Computed values

corundum-type indium oxide [R-3c, #167], (0001) surface, 4.8 Å thick film
functional: HSE06@PBE
calculated min. direct gap: 2.613 eV
experiment: bulk In2O3 (cubic, Ia-3): band gap 2.8 eV